{"compound": "intermetallic BaMgIn6", "space_group": "P4/mmm", "method": "DFT (r2SCAN)", "Ba 5d contribution to N(EF) in states per eV per Ba atom": 0.30, "In 5s contribution to N(EF) in states per eV per In atom": 0.062, "In 5p contribution to N(EF) in states per eV per In atom": 0.26}
{"compound": "Ti5Rh4In", "space_group": "P4/mmm", "method": "DFT (r2SCAN)", "Ti 3d contribution to N(EF) in states per eV per Ti atom": 1.04, "Rh 4d contribution to N(EF) in states per eV per Rh atom": 0.42, "In 5s contribution to N(EF) in states per eV per In atom": 0.036, "In 5p contribution to N(EF) in states per eV per In atom": 0.16}
{"compound": "titanium cobalt silicide TiCoSi", "space_group": "Pnma", "method": "DFT (r2SCAN)", "Ti 3d contribution to N(EF) in states per eV per Ti atom": 0.71, "Co 3d contribution to N(EF) in states per eV per Co atom": 0.48, "Si 3p contribution to N(EF) in states per eV per Si atom": 0.098}
{"compound": "La6Sb3As2P", "space_group": "C2/m", "method": "r²SCAN+rVV10", "La 5d contribution to N(EF) in states per eV per La atom": 0.061, "La 4f contribution to N(EF) in states per eV per La atom": 0.014, "Sb 5s contribution to N(EF) in states per eV per Sb atom": 0.00, "Sb 5p contribution to N(EF) in states per eV per Sb atom": 0.074, "As 4s contribution to N(EF) in states per eV per As atom": 0.00, "As 4p contribution to N(EF) in states per eV per As atom": 0.039}
{"compound": "Cr3Si-type Ti3Hg", "method": "DFT (r2SCAN)", "Ti 3d contribution to N(EF) in states per eV per Ti atom": 0.94, "Hg 5d contribution to N(EF) in states per eV per Hg atom": 0.056}
{"compound": "zirconium copper oxide Zr4CuO2", "space_group": "Cmcm", "method": "DFT (r2SCAN)", "Zr 4d contribution to N(EF) in states per eV per Zr atom": 0.66, "Cu 3d contribution to N(EF) in states per eV per Cu atom": 0.12, "O 2p contribution to N(EF) in states per eV per O atom": 0.056}
{"compound": "La4SbSeS2", "space_group": "P2/m", "method": "r²SCAN+rVV10", "La 5d contribution to N(EF) in states per eV per La atom": 0.63, "La 4f contribution to N(EF) in states per eV per La atom": 0.14, "Sb 5s contribution to N(EF) in states per eV per Sb atom": 0.001, "Sb 5p contribution to N(EF) in states per eV per Sb atom": 0.13, "Se 4p contribution to N(EF) in states per eV per Se atom": 0.055, "S 3p contribution to N(EF) in states per eV per S atom": 0.044}
{"compound": "CoPt2Se6", "space_group": "C2/m", "method": "r²SCAN+rVV10", "Co 3d contribution to N(EF) in states per eV per Co atom": 0.53, "Pt 5d contribution to N(EF) in states per eV per Pt atom": 0.13, "Se 4p contribution to N(EF) in states per eV per Se atom": 0.36}